DFT results

Crystal, Space group, Case, Functional, Remark, Result
amorphous InGaZnO4 with 6.9 OH per nm², -, "surface Ga atom (bonded to 3 O, and to N of the adsorbate; 1.3 Å below the adsorbate-free surface's top heavy atom) beside the adsorbed product of the step O-Sn(NMe2)3* + H2O → O-Sn(NMe2)2(OH)* + HNMe2 (earlier: Sn(NMe2)4 binds at O-H and loses NMe2 as HNMe2), coverage 0.86 per nm²", r2SCAN on r2SCAN+rVV10 geometries, "one small patch, and a learned potential made the glass; the surface is metastable, as it has a lower form; the product may have lower forms", "Bader charge of Ga (ground state) 1.84 e; Bader charge of Ga (with the core hole, counting its charge) 2.21 e"
α-Al2O3, -, "(Mg_Al + Ga_Al) complex, charge -1, atom: Ga with 6 O at 1.87 to 2.10 Å, part of the defect", r²SCAN, -, Bader charge of Ga (ground state) 1.98 e
clean Cu(111) surface, -, "Ga atom (bonded to 3 Cu of the surface) of reacted GaI3 (split into GaI (on Cu) and 2 × I (on Cu)), adsorbed at a surface density of 1.14 × 10¹⁴ per cm²", r2SCAN on r2SCAN+rVV10 geometries, other products may be lower, "Bader charge of Ga (ground state) 0.38 e; Bader charge of Ga (with the core hole, counting its charge) 0.30 e; adsorbate's gain of Bader electrons with the core hole (which overstates the charge transfer) 1.03"
wurtzite GaN, -, "(V_N + In_Ga) complex, in the q = +3 charge state", r²SCAN, -, Bader charge of Ga (mean over 2 atoms 4.0 Å from the defect's centre) 1.61 e; Bader charge of N (mean over 2 atoms 4.1 Å from the defect's centre) -1.58 e
RuSi, "Pm-3m, cubic", "Ga diffusion via vacancies, Ru-site substitutional–vacancy pair, vacancy also on the Ru site", r²SCAN, -, Bader charge of Ga (at the transition state) 0.31 e; magnetic moment of Ga (at the transition state) 0 μB; relaxation volume (at the transition state) 9.6 Å³; shortest Ga-Si distance (at the transition state) 2.42 Å; shortest Ga-Ru distance (at the transition state) 2.46 Å
Ga interstitial in a-TiO2, -, "in the +3 charge state, mean over the most stable site of each cell", r²SCAN, a learned potential made the glass, Bader charge of Ga 2.01 e; net spin moment 0.0 μB
diamond-cubic Ge, Fd-3m, "Ga on Ge's site next to P on Ge's site, at the measured lattice, charge 0, atom: Ga with 1 P at 2.41 Å and 3 Ge at 2.43 to 2.44 Å, part of the defect", r²SCAN, -, Bader charge of Ga (ground state) 0.46 e
OsAl, "Pm-3m, cubic", "Ga diffusion via vacancies, Al-site substitutional–vacancy pair, vacancy also on the Al site", r²SCAN, -, Bader charge of Ga (at the transition state) 0.62 e; magnetic moment of Ga (at the transition state) 0 μB; relaxation volume (at the transition state) 1.6 Å³; shortest Ga-Os distance (at the transition state) 2.57 Å; shortest Ga-Al distance (at the transition state) 2.98 Å
beta-Ga2O3 (010) (clean surface), -, "surface Ga atom (bonded to 3 O, and to Cl of the adsorbate; 0.1 Å below the adsorbate-free surface's top heavy atom; Ga-O 1.80 to 1.88 Å, Ga-adsorbate Cl 2.27 Å) beside reacted SiHCl3 (split into Cl2HSi (on Ga and O) and Cl (on Ga)), adsorbed at a surface density of 0.73 × 10¹⁴ per cm²", r2SCAN on r2SCAN+rVV10 geometries, "the surface is metastable, as it has a lower form; other products may be lower", "Bader charge of Ga (ground state) 1.85 e; Bader charge of Ga (with the core hole, counting its charge) 2.21 e"
VN, "P-6m2, hexagonal", "Ga diffusion via vacancies, N-site substitutional–vacancy pair, vacancy also on the N site", r²SCAN, a structure wasn't relaxed in its final electronic state, Bader charge of Ga (at the transition state) -0.54 e; magnetic moment of Ga (at the transition state) 0 μB; relaxation volume (at the transition state) 15.3 Å³; shortest Ga-V distance (at the transition state) 2.18 Å; shortest Ga-N distance (at the transition state) 2.68 Å
rutile (TiO2), -, "(Ga_Ti + Al_Ti) complex, charge -2, atom: Ga with 6 O at 1.96 to 1.99 Å, part of the defect", r²SCAN, -, Bader charge of Ga (ground state) 2.02 e
Ga interstitial in a-Ga2O3, -, "q = +3, mean over supercells", r²SCAN, a learned potential made the glass, Bader charge of Ga (at the start of migration) 1.96 e; net spin moment (at the start of migration) 0.0 μB; distance from Ga to its nearest atom (at the start of migration) 1.84 Å; strain energy of the glass (at the start of migration) 5.05 eV
zinc-blende GaP, "F-43m, cubic", "(Si_Ga + O_P) complex, in the q = 0 charge state", r²SCAN, -, Bader charge of Ga (one atom 4.0 Å from the defect's centre) 0.79 e; Bader charge of P (one atom 4.4 Å from the defect's centre) -0.81 e; Bader charge of Ga (one atom 5.1 Å from the defect's centre) 0.80 e; Bader charge of Ga (one atom 5.7 Å from the defect's centre) 0.79 e
clean GaAs(110), -, "surface Ga atom (bonded to 2 As, and to 2 O of the adsorbate; 0.3 Å below the adsorbate-free surface's top heavy atom) beside intact adsorbed RuO4, adsorbed at a surface density of 0.74 × 10¹⁴ per cm²", r2SCAN on r2SCAN+rVV10 geometries, "partly dissociated, with a bond stretched by over 18%; a bond of the surface opens", "Bader charge of Ga (ground state) 1.16 e; Bader charge of Ga (with the core hole, counting its charge) 1.25 e"
NbSi2, "P6_222, hexagonal", "Ga diffusion via vacancies, Si-site substitutional–vacancy pair, vacancy also on the Si site", r²SCAN, -, Bader charge of Ga (in the lowest state) -0.13 e; magnetic moment of Ga (in the lowest state) 0 μB; relaxation volume (in the lowest state) 1.7 Å³; shortest Ga-Si distance (in the lowest state) 2.53 Å; shortest Ga-Nb distance (in the lowest state) 2.67 Å
Ga interstitial in a-HfO2, -, "in the +1 charge state, mean over the most stable site of each cell", r²SCAN, a learned potential made the glass, Bader charge of Ga 0.82 e; net spin moment 0.0 μB